First-principles data

1. NbS3-HP: r2SCAN+rVV10 upper limit of the phonon spectrum 520 1/cm, mean phonon frequency 260 1/cm, Debye temperature from the mean phonon frequency 499 K, maximum phonon gap 60 1/cm, zero-point vibrational energy (ZPVE) 48.3 meV per atom, specific isochoric heat capacity c_v at T = 298 K 0.457 J/g·K
2. Ba2Pd(AsO4)2 [C2/m]: r2SCAN upper limit of the phonon spectrum 913 1/cm, ω_LO,max at Γ 909 1/cm, mean phonon frequency 351 1/cm, Debye temperature from the mean phonon frequency 673 K, maximum phonon gap 163 1/cm, zero-point vibrational energy (ZPVE) 65.3 meV per atom
3. Ga2AlN3 [Imm2]: r2SCAN upper limit of the phonon spectrum 815 1/cm, ω_LO,max at Γ 815 1/cm, mean phonon frequency 458 1/cm, Debye temperature from the mean phonon frequency 879 K, maximum phonon gap 75 1/cm, zero-point vibrational energy (ZPVE) 85.2 meV per atom
4. Ag3CuF7 [Cm]: r2SCAN (remark: may be too low, without LO-TO splitting) upper limit of the phonon spectrum 466 1/cm